DFT results

We ran r²SCAN with independent particles and HSE06's gap on rhombohedral ZrMnO$_{3}$ (R-3, rhombohedral) and found that its Abbe number is 31.6, its spread of the onset of absorption between polarisations is 0.02 eV, its electronic permittivity by independent particles is 4.20, its limiting solar efficiency of a film 30 nm thick is 0.0 % and its absorption coefficient at 589 nm is 0.00 per μm. We ran r²SCAN+rVV10 with independent particles and HSE06's gap on Ca3Al3N5 (P-1) and found that its Abbe number is 22.7, its spread of the onset of absorption between polarisations is 0.21 eV, its electronic permittivity by independent particles is 4.56, its limiting solar efficiency of a film 500 nm thick is 0.0 % and its absorption coefficient at 589 nm is 0.00 per μm. When orthorhombic Ni$_{3}$(AsO$_{4}$)$_{2}$ (nickel orthoarsenate) (Cmce, orthorhombic) is calculated with r²SCAN+U with independent particles and r²SCAN+U's gap, the Abbe number is 22.3, the spread of the onset of absorption between polarisations is 0.05 eV, the electronic permittivity by independent particles is 4.08, the absorption coefficient at 589 nm is 0.00 per μm and the limiting solar efficiency of a film 50 nm thick is 0.1 %. We ran r²SCAN with independent particles and HSE06's gap on cubic double perovskite barium zinc tungstate and found that its Abbe number is 28.7, its spread of the onset of absorption between polarisations is 0.00 eV, its electronic permittivity by independent particles is 4.52, its limiting solar efficiency of a film 500 nm thick is 0.0 % and its absorption coefficient at 589 nm is 0.00 per μm.